1. GeBiSbTe4, nanosheet, +2% biaxial strain in its plane: DFT-PBE total energy per atom referenced to zero strain 5.435 meV atom⁻¹, mean in-plane stress (σxx + σyy)/2 (negative in compression) 1.875 N/m
2. InP (indium phosphide), +1.2% biaxial strain in the (001) plane: Vashishta (force field) total energy per atom referenced to zero strain 2.110 meV atom⁻¹, average in-plane stress (tensile positive) 1.102 GPa
3. BiSb7Te12 in R3m, #160, +2% biaxial strain in the (0001) plane, other dimensions held: PBE+D3(BJ) total energy per atom referenced to zero strain 7.582 meV atom⁻¹, average in-plane stress (tensile positive) 1.843 GPa
4. GaAs (gallium arsenide), +3% uniaxial strain along [110], other dimensions held: SevenNet-0 (machine-learned potential) total energy per atom referenced to zero strain 6.166 meV atom⁻¹, uniaxial stress (+ tensile, − compressive) 2.698 GPa
5. HfSe2 (hafnium diselenide) in P21/c, #14, -2% biaxial strain in the (100) plane: PET-OMAD-S (machine-learned potential) total energy per atom referenced to zero strain 7.074 meV atom⁻¹, average in-plane stress (tensile positive) -2.619 GPa
6. TiSTe, nanosheet, +1.5% uniaxial strain in its plane, at right angles to a shortest lattice vector, other dimensions held: PET-OMat-S (machine-learned potential) total energy per atom referenced to zero strain 1.448 meV atom⁻¹, in-plane uniaxial stress (+ tensile, − compressive) 0.841 N/m
7. Mn3Ru3In2C2 in P4mm, +3.6% shear strain between [001] and [110]: MACE-MPA-0 (machine-learned potential) total energy per atom referenced to zero strain 4.013 meV atom⁻¹, shearing stress 2.691 GPa
8. AlSc3N4 in Pm, #6, -3% biaxial strain in the (010) plane: DFT-PBE total energy per atom referenced to zero strain 13.22 meV atom⁻¹, average in-plane stress (tensile positive) -5.268 GPa
9. Al3Ga2CuO8 in Cm, #8, +3.38% shear strain between [001] and [010]: DFT-PBEsol total energy per atom referenced to zero strain 2.686 meV atom⁻¹, shearing stress 2.385 GPa
10. ZnWO4 in P2/c, +4.5% shear strain between [100] and [010]: PET-MAD-S 1.6 (machine-learned potential) total energy per atom referenced to zero strain 1.212 meV atom⁻¹, shearing stress 0.927 GPa
11. cinnabar-type CdTe in P3121, -1.5% biaxial strain in the (0001) plane: Stillinger-Weber (force field) total energy per atom referenced to zero strain 1.746 meV atom⁻¹, average in-plane stress (tensile positive) -0.574 GPa
12. ZnCd2SeTe2 in Imm2, #44, +3% biaxial strain in the (100) plane: DFT (LDA) total energy per atom referenced to zero strain 14.01 meV atom⁻¹, average in-plane stress (tensile positive) 2.522 GPa
13. Al2TaNbO8 in Cm, +1% biaxial strain in the (010) plane: DFT-PBE total energy per atom referenced to zero strain 2.392 meV atom⁻¹, average in-plane stress (tensile positive) 3.349 GPa
14. PdPt3Si4 in Pm, #6, -2.4% biaxial strain in the (001) plane: PET-OMat-S (machine-learned potential) total energy per atom referenced to zero strain 14.69 meV atom⁻¹, average in-plane stress (tensile positive) -6.344 GPa
15. Ga5In3Sb8 in Pm, #6, +1% uniaxial strain along [001]: DFT-PBE total energy per atom referenced to zero strain 0.696 meV atom⁻¹, uniaxial stress (+ tensile, − compressive) 0.699 GPa
16. HgVLu in Fmm2, #42, -1% biaxial strain in the (010) plane: MACE-MPA-0 (machine-learned potential) total energy per atom referenced to zero strain 1.775 meV atom⁻¹, average in-plane stress (tensile positive) -1.392 GPa
17. Ni4CoSi10 in Immm, #71, +1% biaxial strain in the (010) plane: DFT-PBEsol total energy per atom referenced to zero strain 1.495 meV atom⁻¹, average in-plane stress (tensile positive) 1.906 GPa
18. TiZr3O6Te2 in Pm, #6, -0.8% biaxial strain in the (010) plane: DFT-PBE total energy per atom referenced to zero strain 0.874 meV atom⁻¹, average in-plane stress (tensile positive) -0.727 GPa
19. Zr2PbBaO6 in Pmm2, #25, +1.6% uniaxial strain along [001]: DFT-PBEsol total energy per atom referenced to zero strain 1.776 meV atom⁻¹, uniaxial stress (+ tensile, − compressive) 2.341 GPa
20. In5P2Sb3 in R3m, #160, -1.5% biaxial strain in the (11-20) plane: DFT-PBEsol total energy per atom referenced to zero strain 4.058 meV atom⁻¹, average in-plane stress (tensile positive) -1.410 GPa
21. CuAu-ordered AlGaAs2, +1% biaxial strain in the (001) plane: PET-OMat-S (machine-learned potential) total energy per atom referenced to zero strain 1.517 meV atom⁻¹, average in-plane stress (tensile positive) 1.017 GPa
22. AlZnScO4 in R3m, #160, -1% biaxial strain in the (0001) plane: PW91 total energy per atom referenced to zero strain 2.129 meV atom⁻¹, average in-plane stress (tensile positive) -3.194 GPa
23. GeBiSbS4, sheet, +2% biaxial strain in its plane: DFT (LDA) total energy per atom referenced to zero strain 6.562 meV atom⁻¹, mean in-plane stress (σxx + σyy)/2 (negative in compression) 2.745 N/m
24. Mo3TiN4 in P-6m2, #187, +0.75% biaxial strain in the (0001) plane: PET-OMat-S (machine-learned potential) total energy per atom referenced to zero strain 2.202 meV atom⁻¹, average in-plane stress (tensile positive) 4.617 GPa